{"formula": "Sr3Bi2Se4Te2", "sg": "R-3m", "xc": "PBEsol", "remark": "doubtful: it includes the strain energy of another functional's geometry", "formation energy [eV per atom]": -1.22}
{"formula": "K2NiF4-type Ba₂SnO₄", "case": "uniaxial [100] strain of +4.5%", "xc": "LDA", "calculated smallest direct gap [eV]": 2.902}
{"formula": "ZrNi₂Si₂", "sg": "I4/mmm, no. 139", "xc": "PBEsol", "lowest optical phonon at the zone centre (negative if imaginary) [cm⁻¹]": 171.0}
{"formula": "MgRh₂NiC", "sg": "P4/mmm, no. 123", "case": "(110)-plane biaxial strain: -2.4%", "xc": "OFR2", "calculated band gap [eV]": 0.00}